Calculated properties

[r2SCAN] NbNi2Al [P4/mmm]: bulk resistivity at room temperature = 11.5 μΩ cm
[PET-OMat-S (machine-learned potential)] Sc3Zn2Ga [P-3m1], -0.8% biaxial strain in the (0001) plane: V/N = 18.6 Å³/atom
[PBEsol] trigonal NbAlN₂ [P3m1]: unit-cell edge length a = 3.139 Å, unit cell dimension c = 5.562 Å, D_calc = 5.175 g/cc, average nearest-neighbor distance ⟨dNN⟩ = 1.941 Å
[HSE06] Cr6PdPtN2 [Fm-3m] (remark: doubtful: the cell and its end members may not have kept one structure): mixing enthalpy with respect to Pm3̄m Cr₃PtN and Pm3̄m Cr₃PdN = -0.714 meV/atom